Within r2SCAN, a sheet of WHfTe4 is found to have a work function of 5.21 eV. Within PBE, a nanosheet of carbon (+1.2% biaxial strain in its plane) (remark: doubtful) is found to have a work function of 4.34 eV. Within PBEsol, a nanosheet of ordered NbS1.5Se0.5 (remark: doubtful) is found to have a work function of 6.00 eV. A nanosheet of TaWTe4 (+1.5% biaxial strain in its plane) was studied in r2SCAN, where its work function equals 4.99 eV. Within LDA, a nanosheet of ordered Zr0.5Ti0.5Te2 (+2.4% biaxial strain in its plane) is found to have a work function of 5.18 eV. A nanosheet of nickel oxide (on the lattice of SnO) was studied in PBEsol, where its work function equals 5.01 eV. Within PBEsol, a nanosheet of TeMoO6 (remark: doubtful) is found to have a work function of 8.30 eV. A nanosheet of ZrMoTe4 was studied in r2SCAN, where its work function equals 4.90 eV. A nanosheet of tantalum diselenide was studied in AM05, where its work function equals 5.53 eV. A sheet of NbO2 was studied in revPBE, where its work function equals 6.91 eV. A nanosheet of iron telluride was studied in PBEsol, where its work function equals 4.29 eV. A nanosheet of HfZrSn2Se8 (+2.4% uniaxial strain along a shortest lattice vector, other dimensions held) was studied in optB88-vdW, where its work function equals 6.18 eV. A nanosheet of HfSTe was studied in WC (remark: doubtful), where its work function equals 5.25 eV. A nanosheet of molybdenum diselenide (+3% biaxial strain in its plane) was studied in PBE, where its work function equals 5.29 eV. A sheet of Cd2SnGeS4 was studied in LDA (remark: doubtful), where its work function equals 4.38 eV. A sheet of TiReS3Se was studied in rVV10 (remark: doubtful), where its work function equals 5.68 eV. Within PBE+SOC, a nanosheet of ordered PtSe0.5Te0.5 (remark: doubtful) is found to have a work function of 4.48 eV. A nanosheet of Hf2S2SeTe (-1.2% biaxial strain in its plane) was studied in PBEsol (remark: doubtful), where its work function equals 4.98 eV. A sheet of HfZrBi2Br2 was studied in LDA, where its work function equals 4.47 eV. Within r2SCAN, a nanosheet of MoReS4 is found to have a work function of 4.53 eV. A sheet of CuCoSeTe was studied in revPBE (remark: doubtful), where its work function equals 4.53 eV. A nanosheet of TiSeTe (on the lattice of HfSeTe) was studied in PBEsol (remark: doubtful), where its work function equals 5.00 eV. Within r2SCAN, a nanosheet of CeLaTe6 (+0.5% biaxial strain in its plane) (remark: doubtful) is found to have a work function of 5.04 eV. Within LDA, a nanosheet of hafnium silicon telluride is found to have a work function of 4.92 eV.